Computed values

[PBEsol] CaCu5-type YCo5, Cu_{Co} (6-fold site), 6.67% Cu substitution: density of electronic states g(E) within roughly 0.4 eV on either side of the Fermi level = 1.353 states/eV per atom, near-EF spin polarization = -64.06 %, net spin magnetic moment per cell = 18.71 Bohr magnetons, largest on-site spin moment = 1.474 Bohr magnetons
[HSE06] Mg4ZrZn5 (P4/mmm) (remark: doubtful): density of electronic states g(E) within roughly 0.2 eV on either side of the Fermi level = 0.267 states/eV per atom
[PET-OMat-S (machine-learned potential)] Sn2Ge3Si7 (Pm), neutral Ge-on-Si antisite (site 4 of 7), 24-atom cell, from the pure elements: defect formation enthalpy ΔHf = -0.08 eV
[PBEsol] Zr7C2N5 (P-1): density of electronic states g(E) within roughly 0.4 eV on either side of the Fermi level = 0.291 states/eV per atom
[r2SCAN] Rh7Ga (Fm-3m), neutral V_{Ga}, periodic cell with 32 atoms: mean radial displacement of the defect's first coordination shell (positive outward) = -0.031 Å, maximum change in position of a host atom = 0.031 Å
[MS2] MgAl2Te4 (Ama2) (remark: doubtful: it includes the strain energy of another functional's geometry): heat of formation = -0.60 eV/atom
[HSEsol] ZrCrNi4 (F-43m) (remark: not the ground state): density of electronic states g(E) within roughly 0.4 eV on either side of the Fermi level = 0.435 states/eV per atom, near-EF spin polarization = -9.82 %, largest on-site spin moment = 3.844 Bohr magnetons
[HSE06] InGa4P4As (010) surface (Cm), 3.9 Å slab: calculated Eg^dir = 2.656 eV
[r2SCAN+rVV10] Zr4GaGe7 (C2): density of electronic states g(E) within roughly 0.4 eV on either side of the Fermi level = 0.222 states/eV per atom
[GAM] Nb6NiAu (Pm-3), neutral Ni-on-Nb antisite, 32-atom cell, from the pure elements (remark: doubtful: it includes the strain energy of another functional's geometry): defect formation enthalpy ΔHf = 0.21 eV
[r2SCAN-L] TiCo2NiSi5 (P3m1), neutral V_{Ni}, periodic cell with 36 atoms: density of electronic states g(E) within roughly 0.4 eV on either side of the Fermi level = 0.392 states/eV per atom
[LDA] ZrTaC2 (P3m1), neutral Zr-on-Ta antisite (site 1 of 3), 36-atom cell: density of electronic states g(E) within roughly 0.4 eV on either side of the Fermi level = 0.269 states/eV per atom